Simulation summary

compound & space group & system & theory & result \\
\hline
Al$_{2}$Ti$_{6}$C & P4/mmm & in the unit cell of Ti$_{6}$Ga$_{2}$C & DFT (PBEsol) & calculated bandgap energy 0.00 eV \\
CsSrH2F & P4/mmm & - & DFT-LDA & cell volume per atom 20.7 Å³ per atom \\
Al$_{2}$PSb & R3m & external pressure of 4 GPa & HSE06 hybrid DFT & calculated minimum direct band gap 1.220 eV \\
PbBaFr$_{2}$F$_{6}$ & R3 & - & DFT (PBEsol) & bulk modulus B$_{0}$ 36 GPa \\